When iridium at the aluminum position (IrAl) in Al50N50 glass is calculated with HSE06 (remark: this method missed its lab check in oxides; a learned potential made the glass), the standard deviation over sites of the vertical level above valence band (charge +2 to +1) is 0.31 eV, the standard deviation over sites of the vertical level above valence band (charge +1 to 0) is 0.37 eV, the standard deviation over sites of the vertical level above valence band (charge 0 to +1) is 0.40 eV, the standard deviation over sites of the vertical level above valence band (charge 0 to -1) is 0.39 eV, the standard deviation over sites of the vertical level above valence band (charge -1 to 0) is 0.35 eV and the standard deviation over sites of the vertical level above valence band (charge -1 to -2) is 0.58 eV.